Cd<sub>2</sub>Zn<sub>4</sub>S<sub>3</sub>TeSe<sub>2</sub> (Cm, no. 8)
functional: MACE-MPA-0 (machine-learned potential)
Voigt–Reuss–Hill shear modulus: 19.70 GPa
E<sub>VRH</sub>: 52.20 GPa
maximum zone-centre phonon frequency ω<sub>max</sub> of the modelled cell: 284.9 cm^-1
Cd<sub>2</sub>Zn<sub>4</sub>S<sub>3</sub>Te<sub>3</sub>–Cd<sub>2</sub>Zn<sub>4</sub>S<sub>3</sub>Se<sub>3</sub> mixing energy (Cm endmembers as reference): 17.58 meV/atom
Poisson's ratio ν<sub>H</sub> in the Hill approximation: 0.325
v<sub>L</sub> (polycrystal): 3.956 km/s

ordered Nb<sub>4</sub>NiSn<sub>0.5</sub>Si<sub>0.5</sub> (P422, no. 89)
functional: SevenNet-0 (machine-learned potential)
average volume per atom: 17.0 Å³ per atom

Hf<sub>2</sub>ZrS<sub>2</sub>Se<sub>4</sub> (Cm, no. 8), 2D sheet, number of layers: 2
functional: LDA
calculated band-gap energy: 0.32 eV

In<sub>6</sub>Te<sub>2</sub>Se<sub>3</sub>S (Cm, no. 8)
functional: SevenNet-l3i5+D3(BJ) (machine-learned potential)
Voigt–Reuss–Hill shear modulus: 11.26 GPa
E<sub>VRH</sub>: 29.17 GPa
maximum zone-centre phonon frequency ω<sub>max</sub> of the modelled cell: 226.9 cm^-1
In<sub>6</sub>Se<sub>5</sub>S–In<sub>6</sub>Te<sub>5</sub>S mixing energy (Cm endmembers as reference): 6.372 meV/atom
Poisson's ratio ν<sub>H</sub> in the Hill approximation: 0.296